Pb3Si5 (space group I-42m) was studied in HSE06, where its lowest optical phonon at the zone centre (negative if imaginary) equals 54.02 cm⁻¹. VTi2SiC4 (space group P3m1, #156) (-1.5% uniaxial strain along [11-20]) was studied in r2SCAN, where its lowest optical phonon at the zone centre (negative if imaginary) equals 87.66 cm⁻¹. AgCu (space group P63/mmc) was studied in PET-OMat-S (machine-learned potential), where its lowest optical phonon at the zone centre (negative if imaginary) equals 85.17 cm⁻¹. Hf3SnSe6Te2 (space group P2/m, #10) was studied in rVV10, where its lowest optical phonon at the zone centre (negative if imaginary) equals 16.26 cm⁻¹. Ba2CdH6 (space group P-3m1) was studied in r2SCAN, where its lowest optical phonon at the zone centre (negative if imaginary) equals 80.94 cm⁻¹, its mean electronic relative permittivity equals 5.149 and its long-wavelength refractive index (mean over directions) equals 2.269. Within PBEsol, BaSrCa2O2S2 (space group P3m1) is found to have a lowest optical phonon at the zone centre (negative if imaginary) of 52.54 cm⁻¹, a mean electronic relative permittivity of 4.055, a long-wavelength refractive index (mean over directions) of 2.014 and a birefringence (extraordinary less ordinary index) of -0.007. Cu2HgSiSeTe3 (space group Cm, #8) (-2.4% uniaxial strain along [100]) was studied in PET-OMAD-S (machine-learned potential), where its lowest optical phonon at the zone centre (negative if imaginary) equals 35.83 cm⁻¹. Within r2SCAN, In3Ga2AsSb4 (space group R3m, #160) (-2.25% uniaxial strain along [0001]) is found to have a lowest optical phonon at the zone centre (negative if imaginary) of 27.18 cm⁻¹. Cs2RbAsF6 (space group Fm-3m, #225) (-0.8% uniaxial strain along [110]) was studied in PET-MAD-S 1.6 (machine-learned potential), where its lowest optical phonon at the zone centre (negative if imaginary) equals -66.51 cm⁻¹. the tantalum gallium germanide Ta2GaGe (space group R3m, #160) was studied in HSE06, where its lowest optical phonon at the zone centre (negative if imaginary) equals 42.70 cm⁻¹. Cs2Fe4Se3S (space group Amm2) was studied in SevenNet-l3i5 (machine-learned potential), where its lowest optical phonon at the zone centre (negative if imaginary) equals 55.51 cm⁻¹. the magnesium mercury zinc sulfide MgHgZn2S4 (space group R3m, #160) (+2.4% biaxial strain in the (0001) plane, other dimensions held) was studied in r2SCAN, where its lowest optical phonon at the zone centre (negative if imaginary) equals 31.93 cm⁻¹. the barium copper oxide BaCu2O2 (space group I41/amd, #141) (+4.5% shear strain between [001] and [100]) was studied in PBEsol, where its lowest optical phonon at the zone centre (negative if imaginary) equals 45.88 cm⁻¹. Ni2B (space group I4/mcm) was studied in r2SCAN, where its lowest optical phonon at the zone centre (negative if imaginary) equals 159.8 cm⁻¹. HfCrAg (space group P4/nmm) was studied in r2SCAN, where its lowest optical phonon at the zone centre (negative if imaginary) equals 49.46 cm⁻¹. In3AlPAs3 (space group Pmm2, #25) (at 4 GPa) was studied in LDA, where its lowest optical phonon at the zone centre (negative if imaginary) equals 37.30 cm⁻¹. intermetallic Nb5Mo3 (space group P4/mmm, #123) (at 3 GPa) was studied in HSE06, where its lowest optical phonon at the zone centre (negative if imaginary) equals 47.18 cm⁻¹. Ba2SrP2O6 (space group C2/m, #12) was studied in PBEsol, where its lowest optical phonon at the zone centre (negative if imaginary) equals -397.9 cm⁻¹. Within PBEsol, Pb3MgS4 (space group Amm2) is found to have a lowest optical phonon at the zone centre (negative if imaginary) of 20.71 cm⁻¹. L12 TaRh3 (space group Pm-3m, #221) (-1.2% uniaxial strain along [001]) was studied in HSE06, where its lowest optical phonon at the zone centre (negative if imaginary) equals 127.2 cm⁻¹. Within PBEsol, β-MoB (space group Cmcm) (+3.6% biaxial strain in the (100) plane, other dimensions held) is found to have a lowest optical phonon at the zone centre (negative if imaginary) of 179.3 cm⁻¹. intermetallic TiPdAu (space group I4mm, #107) (-1.5% biaxial strain in the (110) plane) was studied in r2SCAN, where its lowest optical phonon at the zone centre (negative if imaginary) equals 127.1 cm⁻¹. gallium tantalate (GaTaO4) (space group Cmmm, #65) (+1% uniaxial strain along [100]) was studied in r2SCAN, where its lowest optical phonon at the zone centre (negative if imaginary) equals 102.7 cm⁻¹, its mean lattice thermal conductivity at 300 K equals 18.00 W/(m K) and its mean lattice thermal conductivity at 300 K with a single isotope of each element equals 18.05 W/(m K). the tin silicide SnSi7 (space group Pmm2, #25) (at 1 GPa) was studied in PBEsol, where its lowest optical phonon at the zone centre (negative if imaginary) equals 71.73 cm⁻¹, its mean lattice thermal conductivity at 300 K equals 34.42 W/(m K) and its mean lattice thermal conductivity at 300 K with a single isotope of each element equals 36.80 W/(m K). NbPd5Zn (space group P4/mmm) was studied in PET-OMat-S (machine-learned potential), where its lowest optical phonon at the zone centre (negative if imaginary) equals 101.1 cm⁻¹. Within r2SCAN, In3GaS3Se3 (space group R3, #146) (-3% biaxial strain in the (0001) plane, other dimensions held) is found to have a lowest optical phonon at the zone centre (negative if imaginary) of 52.43 cm⁻¹. Within PBEsol, WMo2Cr (space group F-43m) (-0.75% biaxial strain in the (001) plane) is found to have a lowest optical phonon at the zone centre (negative if imaginary) of 185.6 cm⁻¹. PdAuNiIn (space group Pmmm) was studied in PET-OMat-S (machine-learned potential), where its lowest optical phonon at the zone centre (negative if imaginary) equals 80.54 cm⁻¹. intermetallic CoPd3 (space group P4/mmm, #123) was studied in r2SCAN, where its lowest optical phonon at the zone centre (negative if imaginary) equals 98.40 cm⁻¹. Ag2PbSiS2Se2 (space group Fmm2, #42) was studied in PBEsol, where its lowest optical phonon at the zone centre (negative if imaginary) equals 14.57 cm⁻¹. the cesium rubidium indium iodide CsRb2InI6 (space group R3, #146) was studied in PBEsol, where its lowest optical phonon at the zone centre (negative if imaginary) equals 24.83 cm⁻¹, its mean electronic relative permittivity equals 3.361 and its long-wavelength refractive index (mean over directions) equals 1.833. Within PET-OMAD-S (machine-learned potential), ZrAgGa2 (space group P4/mmm) is found to have a lowest optical phonon at the zone centre (negative if imaginary) of 87.10 cm⁻¹.